First-principles data

crystal; case; method; remark; E_max(proposed path) − E(gas-phase reactant) [eV]
Co(CH2CHCH2)(CO)3* dissociation to Co(CH2CHCH2)(CO)2* and CO* on the Si-terminated CoSi2(111) surface at a precoverage of 6.1 I nm⁻²; surface cell area 1.49 nm²; RPBE//rev-vdW-DF2; "the barrier may be far too high, as the path may not begin at the reactant's lowest pose; the layer rearranges into a higher form than its reference, and a lower one may exist; the search may have missed a lower arrangement of the layer; no saddle was found on the path"; 2.10
elementary step SiH3CH3* → SiH2CH3* + H* on the Si termination of TaSi2(10-12) at 6.5 nm⁻² I precoverage; surface cell area 1.53 nm²; RPBE//rev-vdW-DF2; "the barrier may be far too high, as the path may not begin at the reactant's lowest pose; the surface itself rearranges; the layer rearranges into a higher form than its reference, and a lower one may exist; the search may have missed a lower arrangement of the layer; the barrier may be far too high, as the top wasn't joined to the reactant; getting through the layer probably has a higher barrier; no saddle, as the path falls straight to the products"; 2.19
the reaction MoO2Cl2* → MoO2Cl* + Cl* on Si-terminated tetragonal MoSi2(112) precovered with 8.1 Cl per nm²; 1.24 nm² cell; optB88-vdW//rev-vdW-DF2; "the same calculation in rev-vdW-DF2 missed its lab check on clean surfaces' barriers; the layer has a lower arrangement that the search missed; the surface itself rearranges; the layer rearranges into a higher form than its reference, and a lower one may exist; may include a further rebuilding of the surface; any barrier to entering the layer is left out; no saddle was found on the path"; -0.71